Calculated properties

Pb4 Se2 Sn1 Te3 in Imm2, No. 44 / GAM (remark: doubtful: it includes the strain energy of another functional's geometry) / E_form: -0.28 eV per atom
Cu2 In1 Ni2 Sb1 in P-6m2, No. 187 / PET-OMat-S (machine-learned potential) / E_form: -0.01 eV per atom
GeC (germanium carbide) in R3m, No. 160 / PET-MAD-S 1.6 (machine-learned potential) / E_form: 0.35 eV per atom
As1 Bi2 Zr3 in Cmcm, No. 63 / r²SCAN / E_form: -0.73 eV per atom